Computed values

compound; case; theory; lowest optical phonon at the zone centre (negative if imaginary) [cm⁻¹]
L1₀-ordered AgAu; +1% biaxial strain in (100), no Poisson relaxation; SevenNet-l3i5 (machine-learned potential); 86.65